First-principles data

formula, symmetry, case, method, remark, result
unfunctionalized NiAl(110), -, "ordered monolayer of the thiol C6H5F9S (R-SH → RS* + ½ H2, R = 1H,1H,2H,2H-perfluorohexyl), molecular coverage 2.47 nm⁻², 2 per periodic cell", rev-vdW-DF2, this kind of calculation missed its lab check, "d_SAM (top uncoated-surface atom to top adsorbate atom, excl. H) 7.2 Å"
Zn2SnO4 (P4122) doped with H on 1.56% of the O sites (7.7×10²⁰ cm⁻³), -, "ordered neutral dopants, site coordinated by 3 Zn + 1 Sn, undoped-host r2SCAN lattice, point symmetry 1, no SOC", TASK on r2SCAN geometries, the same calculation in HSE06 missed its lab check, "free-carrier optical mass for light polarised along c (rigid-band host, equal electron concentration) 0.421 m_0; m_opt,⊥c (undoped host, RBA, matched electron concentration) 0.414 m_0"
"bare NiSi(010), in the setting Pnma, whose b is the shortest axis", -, "C atom (bonded to 3 H and N; one of 8 alike) of intact adsorbed Hf(NMe2)4, coverage 0.44 per nm²", r2SCAN+rVV10, "the thin slab distorts; the surface is metastable, as it has a lower form; partly dissociated, with a bond stretched by over 18%", d_min(C–H) 1.09 Å; length of the longest carbon–hydrogen bond 1.10 Å; d_C-N 1.46 Å; height above the topmost non-hydrogen atom of the adsorbate-free surface 4.9 Å
reaction Hf(N(CH3)2)3(Cp)* + H* → Hf(N(CH3)2)3* + CpH* on Hf/N-terminated HfN(100), -, -, rev-vdW-DF2, this method puts whole depositions too far uphill, ΔE of reaction with adsorbates at infinite separation -0.31 eV
clean m-HfO2(-111), -, "N atom (bonded to H, C and Si, and to Hf of the surface; donating an H bond to O; one of 2 alike) of intact adsorbed SiH2(NHtBu)2, adsorbed at an areal density of 0.76/nm²", HSE06 ΔSCF on r2SCAN+rVV10 geometries, "its lab check passed, but had no case like this; at best metastable, as a reacted form is lower", "N 1s BE (vs. E_vac of the adsorbate-free surface, one-point calibration to experiment) 403.47 eV"
gaseous WCl4(OH), -, name: tetrachloro(hydroxo)tungsten, G0W0@ωB97X-D3(BJ)//ωB97X-D3(BJ), not checked against measurements, "binding energy of occupied level 7 counted down from the HOMO, degenerate levels counted once 13.3 eV; binding energy of occupied level 8 counted down from the HOMO, degenerate levels counted once 13.5 eV; binding energy of occupied level 9 counted down from the HOMO, degenerate levels counted once 13.6 eV; binding energy of occupied level 10 counted down from the HOMO, degenerate levels counted once 13.7 eV; binding energy of occupied level 11 counted down from the HOMO, degenerate levels counted once 14.3 eV; binding energy of occupied level 12 counted down from the HOMO, degenerate levels counted once 14.4 eV"
vapor-phase abstraction reaction of Zn(C2H5)2 with oxygen atoms producing Zn(CH3CH)(C2H5) and OH, -, -, transition-state theory with Eckart tunneling on PBE0-D3(BJ)//ωB97X-D3(BJ), "in ωB97M-V at 300 °C it's limited by collisions, so only an upper bound; overstated, as the saddle lies below the reactants; the pair may be trapped as a complex", "log10 rate constant (cm3 molecule-1 s-1, 100 °C, high-P limit) -9.2; log10 rate constant (cm3 molecule-1 s-1, 200 °C, high-P limit) -9.2; log10 rate constant (cm3 molecule-1 s-1, 300 °C, high-P limit) -9.1; log10 rate constant (cm3 molecule-1 s-1, 400 °C, high-P limit) -9.1"
Si-H bond of Si(OH)3-H oxidized by aqueous H2O2 in the presence of F⁻, -, "stepwise oxidation mechanism, with 3 additional explicit waters, etchant as a preformed complex at 1 M", DLPNO-CCSD(T)/CBS//B3LYP-D4 plus ωB97M-V/SMD solvation, this method missed its lab check, Δ‡G at 25 °C (greatest increase from the reactants or any preceding local minimum) 90.3 kJ mol⁻¹; log10 of the pseudo-first-order Eyring rate constant per bond in s⁻¹ at 25 °C and 1 mol/L preassociated etchant -3.0
AlHF on Pt(111), -, -, RPBE//rev-vdW-DF2, "the same calculation in rev-vdW-DF2 missed its lab check; some starts fell apart, so it may be short-lived", formation energy using bulk aluminum and the gas-phase HF molecule as references -2.19 eV
cubic CdTe, "F-43m, No. 216", "(110)[1-10] shear loading, all other σij = 0", r2SCAN meta-GGA, this method missed its lab check; in r2SCAN an instability sets in before the peak, theoretical shear strength at the first true-stress peak 3.44 GPa; τ_ideal/G 0.405
monoclinic ZrO2(-111) hydroxylated to 4.5 bridged OH groups/nm², -, "C atom (bonded to 3 H and C; C-C 1.54 Å; one of 2 alike) of intact adsorbed AlEt3, adsorbed at an areal density of 0.75/nm²", r2SCAN ΔSCF on r2SCAN+rVV10 geometries, not checked against measurements; a bond of the surface opens, shift in carbon 1s binding energy from that of carbon bonded to 3 H and one C in the gas-phase AlEt3 monomer -1.26 eV; initial-state C 1s CLS vs. C bonded to 3 H and C in gas-phase AlEt3 -0.41 eV; final-state part of the C 1s XPS binding-energy shift relative to C bonded to 3 H and C in isolated AlEt3 -0.85 eV
the aqueous cleavage of the Ge-Si bond of Ge(OH)3-SiH3 (a cluster model of SiGe) by F⁻ with NH4⁺, -, "3 further explicit waters, etchant at 1 mol/L, its parts already together, associative path", r2SCAN-D4/SMD//B3LYP-D4, this method missed its lab check, "free energy of the pre-reaction complex with respect to the isolated reactants at 25 °C 9.6 kJ mol⁻¹; Gibbs energy of activation Δ‡G for TS1 measured from the isolated reactants (formation of the Ge-F bond, 25 °C) 24.5 kJ mol⁻¹; Gibbs free energy of the intermediate (adduct) relative to the separated reactants at 25 °C 16.5 kJ mol⁻¹; Gibbs energy of the Ge–Si cleavage/H-transfer transition state TS2 at 25 °C relative to the reactants at infinite separation 146.2 kJ mol⁻¹; Gibbs energy ΔG of the post-reactive complex relative to the reactants at infinite separation (25 °C) -4.7 kJ mol⁻¹"